Calculated properties

CrCo5Ga4 (space group P4/mmm, no. 123), (110) facet, 8.0 Å film by r2SCAN (remark: doubtful) => γ_surf 1.9 J/m²
In5NAs3Sb (space group R3m, no. 160), (11-20) facet, 4.2 Å film by PBEsol => γ_surf 0.3 J/m²